{"compound": "Bi4O3(BO3)2", "space_group": "P21/c", "method": "r2SCANh", "ΔEf [eV per atom]": -1.7}
{"compound": "monoclinic thorium dicarbide", "method": "HSE06+D3", "ΔEf [eV per atom]": -0.3, "lab value": "formation enthalpy = -117 kJ/mol, or -0.404 eV/atom (α, monoclinic)"}
{"compound": "Nb3Se5Cl7", "space_group": "P21/m", "method": "LAK", "ΔEf [eV per atom]": -1.3}
{"compound": "Mo10Ag6O33", "space_group": "P-1", "method": "revPBE", "remark": "it relaxed far from the starting structure", "ΔEf [eV per atom]": -1.5}
{"compound": "AlI3 (aluminum triiodide)", "space_group": "P21/c", "method": "SCAN", "ΔEf [eV per atom]": -0.7, "lab value": "formation enthalpy = -310 kJ/mol (298 K)"}
{"compound": "Au3Hf", "space_group": "Pmmn", "method": "MS2", "ΔEf [eV per atom]": -0.5}
{"compound": "ZrTe3O8", "space_group": "Ia-3", "method": "revPBE", "ΔEf [eV per atom]": -1.5}
{"compound": "delta-yttrium sesquisulfide", "space_group": "P21/m", "method": "rVV10", "ΔEf [eV per atom]": -2.2, "lab value": "formation enthalpy = -1180 kJ/mol, or -2.446 eV/atom (298 K)"}
{"compound": "Mn2BaP2", "space_group": "I4/mmm", "method": "AM05", "ΔEf [eV per atom]": -0.8}
{"compound": "Hg3AsS4Br", "space_group": "P63mc", "method": "DFT-LDA", "ΔEf [eV per atom]": -0.2}
{"compound": "α-aluminium oxide", "method": "rev-vdW-DF2", "ΔEf [eV per atom]": -3.2, "lab value": "formation enthalpy = -1675 kJ/mol, or -3.4726 eV/atom (corundum, 298 K)"}
{"compound": "KNb3O8 (potassium triniobate)", "space_group": "Cmcm", "method": "optB86b-vdW", "ΔEf [eV per atom]": -2.8}
{"compound": "CdBi2S4", "space_group": "C2/m", "method": "DFT-LDA", "ΔEf [eV per atom]": -0.5}
{"compound": "GdMnO3", "space_group": "Pnma", "method": "B3LYP", "ΔEf [eV per atom]": -3.0}
{"compound": "PtTe", "space_group": "R-3m", "method": "vdW-DF2", "ΔEf [eV per atom]": -0.3}
{"compound": "Sn2K2S5", "space_group": "C2/c", "method": "r2SCAN meta-GGA", "ΔEf [eV per atom]": -0.9}